Calculated properties

| compound | space group | method | effective mass of electrons [m₀] |
|---|---|---|---|
| Be₂Zn₂TeSe₃ | No. 6 | DFT (PBEsol) | 0.18 |